Computed values

formula & symmetry & system & experiment & functional & remark & heat of formation [eV atom⁻¹] \\
\hline
scheelite-type barium molybdate & I4_1/a & - & formation enthalpy -1545.6 kJ/mol (precipitated) & WC & - & -2.8 \\
CoNi2Sn6 & Immm & - & - & rSCAN & doubtful: it includes the strain energy of another functional's geometry & -0.1 \\
ZnGe2O3 & P4/nmm & - & - & rev-vdW-DF2 & - & -1.2 \\
RbYCdN2 & Ima2 & - & - & GGA-PBE & doubtful: it includes the strain energy of another functional's geometry & -0.4 \\
Nb5C6 & P63/mcm & - & - & PET-OMat-S (machine-learned potential) & - & -0.1 \\
ordered Pt2Ge0.75Si0.25 & P-6m2 & - & - & MACE-MPA-0 (machine-learned potential) & - & -0.3 \\
Na2MnN2 & P-3m1 & - & - & SevenNet-l3i5 (machine-learned potential) & - & -0.1 \\
ordered Rb0.5Li0.5TaO3 & R32 & - & - & optB88-vdW & doubtful: it includes the strain energy of another functional's geometry & -2.9 \\
MoVS2Se2 & P3m1 & - & - & LDA & doubtful: it includes the strain energy of another functional's geometry & -0.9 \\
FeCoPd2 & F-43m & - & - & r²SCAN & - & 0.0 \\
Ti2Ta3NbN6 & P-6m2 & - & - & SevenNet-l3i5 (machine-learned potential) & - & -1.3 \\
BiCuCoSn & P3m1 & - & - & PET-OMat-S (machine-learned potential) & - & 0.1 \\
NbSi & Cmmm & - & - & TPSS & - & -0.4 \\
FeCo2Pd & P4mm & - & - & WC & doubtful: it includes the strain energy of another functional's geometry & 0.0 \\
CaCo2Ga3 & Cmcm & - & - & GGA-PBE & - & -0.4 \\
Hf3SnO8 & Amm2 & - & - & GGA-PBE & - & -3.0 \\
AgPbSi & P63/mmc & - & - & r²SCAN & - & 0.5 \\
Al8BC5 & R-3m & - & - & GGA-PBEsol & - & -0.1 \\
LuFeSn3Ge & Cmmm & - & - & GGA-PBE & - & -0.2 \\
In4Se3S & P-3m1 & P-3m1 order with 0% unlike pairs & - & rev-vdW-DF2 & - & -0.5 \\
SnNiPF & P4/mmm & - & - & GGA-PBE & - & -0.5 \\
ordered Ga0.5Al0.5P0.5Sb0.5 & I-4m2 & - & - & r²SCAN & - & -0.4 \\
B1 hafnium nitride & - & - & formation enthalpy -88.2 kcal/mol, or -1.91 eV/atom (B1, 298 K) & revPBE & - & -1.5 \\
Ni4HCl & P2/m & - & - & PET-OMat-S (machine-learned potential) & - & 0.2 \\